DFT results

PBEsol on HSE06 geometries predicts that the Vac_O–Ti_Hf complex in o-hafnium dioxide (Pca2₁, no. 29) (charge -2, spin 1, on the O site with 4 Hf at a mean 2.18 Å, about C1 symmetry, nucleus: Hf with 7 O at 2.05 to 2.23 Å, 3.5 Å from the atom with the most spin) (remark: hardly checked against measurements for such a metal; the electron may be partly the host's own; the isotropic part lacks core polarization) has an isotropic hyperfine coupling constant of ¹⁷⁷Hf of 7.18 MHz and a ¹⁷⁷Hf anisotropic hyperfine parameter b (A∥ = a + 2b) of -0.19 MHz.
DD-PBE0 on HSE06 geometries gives the Hf_Y–Hf_Y complex in cubic yttrium(III) oxide (charge -1, spin 1/2, on the Y site with 6 O at a mean 2.28 Å and the Y site with 6 O at a mean 2.28 Å, about C1 symmetry, nucleus: Hf with 5 O at 2.07 to 2.26 Å, part of the defect, 3.88 Å from the atom with the most spin) (remark: hardly checked against measurements for such a metal; the isotropic part lacks core polarization) an isotropic hyperfine coupling constant of ¹⁷⁷Hf of -0.87 MHz and a ¹⁷⁷Hf anisotropic hyperfine parameter b (A∥ = a + 2b) of 0.32 MHz.
r2SCAN on HSE06 geometries gives the Y_Hf–La_Hf complex in hafnon (hafnium orthosilicate) (charge 0, spin 1, about C1 symmetry, nucleus: Hf with 8 O at 2.03 to 2.29 Å, 2.09 Å from the atom with the most spin) (remark: the defect's images may have set the spin's place; the isotropic part lacks core polarization) an isotropic hyperfine coupling constant of ¹⁷⁷Hf of -7.96 MHz and a ¹⁷⁷Hf anisotropic hyperfine parameter b (A∥ = a + 2b) of -0.27 MHz.
PBEsol on HSE06 geometries gives the Ti_Hf–F_O complex in ordered Hf₀.₅Zr₀.₅O₂ (Pc, no. 7) (polar orthorhombic phase, Hf and Zr in alternate (001) planes, charge -1, spin 1, on the O site with 2 Hf and 1 Zr at a mean 2.11 Å, about C1 symmetry, nucleus: Hf with 7 O at 2.06 to 2.29 Å, 3.5 Å from the atom with the most spin) (remark: hardly checked against measurements for such a metal; the isotropic part lacks core polarization) an isotropic hyperfine coupling constant of ¹⁷⁷Hf of 3.40 MHz and a ¹⁷⁷Hf anisotropic hyperfine parameter b (A∥ = a + 2b) of 0.17 MHz.
PBEsol on HSE06 geometries predicts that Hf on Ga's site next to Zn on Ga's site in β-Ga2O3 (C2/m) (charge +1, spin 1/2, on the Ga site with 4 O at a mean 1.84 Å and the Ga site with 6 O at a mean 2.00 Å, about C1 symmetry, nucleus: Hf with 6 O at 1.97 to 2.18 Å, part of the defect, 4.7 Å from the atom with the most spin) (remark: the isotropic part lacks core polarization) has an isotropic hyperfine coupling constant of ¹⁷⁷Hf of -0.23 MHz and a ¹⁷⁷Hf anisotropic hyperfine parameter b (A∥ = a + 2b) of 0.14 MHz.
PBEsol on HSE06 geometries predicts that the Fᵢ–Hf_In complex in bixbyite indium sesquioxide (charge +1, spin 1/2, on the In site with 6 O at a mean 2.19 Å, about C1 symmetry, nucleus: Hf with 1 F at 2.07 Å and 6 O at 2.07 to 2.17 Å, part of the defect, 2.12 Å from the atom with the most spin) (remark: a lower, rearranged state exists; the isotropic part lacks core polarization) has an isotropic hyperfine coupling constant of ¹⁷⁷Hf of -12.2 MHz and a ¹⁷⁷Hf anisotropic hyperfine parameter b (A∥ = a + 2b) of -0.05 MHz.
PBEsol on HSE06 geometries predicts that the point defect Hf_C in cubic diamond (carbon) (charge +1, spin 1/2, about Cs symmetry, nucleus: Hf with 12 C at 1.89 to 2.66 Å, part of the defect, 1.89 Å from the atom with the most spin) (remark: hardly checked against measurements for such a metal; the orbital term is left out, and may be large; the isotropic part lacks core polarization) has an isotropic hyperfine coupling constant of ¹⁷⁷Hf of -24.9 MHz and a ¹⁷⁷Hf anisotropic hyperfine parameter b (A∥ = a + 2b) of 22.1 MHz.
DD-PBE0 on HSE06 geometries gives Hf on Al's site next to interstitial H in θ-Al2O3 (C2/m) (charge +1, spin 1/2, on the Al site with 6 O at a mean 1.93 Å, about Cs symmetry, nucleus: Hf with 6 O at 2.02 to 2.22 Å and 1 H at 2.48 Å, part of the defect, 2.48 Å from the atom with the most spin) (remark: hardly checked against measurements for such a metal; this charge is never the stable one; the orbital term is left out, and may be large; the isotropic part lacks core polarization) an isotropic hyperfine coupling constant of ¹⁷⁷Hf of 124 MHz and a ¹⁷⁷Hf anisotropic hyperfine parameter b (A∥ = a + 2b) of 7.49 MHz.
HSE gives the Oᵢ–Hf_La complex in hexagonal lanthanum(III) oxide (P3̄m1, no. 164) (charge 0, spin 1/2, about Cs symmetry, nucleus: Hf with 5 O at 2.00 to 2.11 Å, part of the defect, 3.32 Å from the atom with the most spin) (remark: this charge is never the stable one; the isotropic part lacks core polarization) an isotropic hyperfine coupling constant of ¹⁷⁷Hf of -8.73 MHz and a ¹⁷⁷Hf anisotropic hyperfine parameter b (A∥ = a + 2b) of 1.84 MHz.
PBEsol on HSE06 geometries gives Hf on Al's site next to interstitial H in wurtzite AlN (P63mc) (charge -1, spin 1/2, about C1 symmetry, nucleus: Hf with 1 H at 1.86 Å and 4 N at 2.03 to 2.15 Å, part of the defect and with the most spin) (remark: hardly checked against measurements for such a metal; the orbital term is left out, and may be large; the isotropic part lacks core polarization) an isotropic hyperfine coupling constant of ¹⁷⁷Hf of 107 MHz and a ¹⁷⁷Hf anisotropic hyperfine parameter b (A∥ = a + 2b) of 20.2 MHz.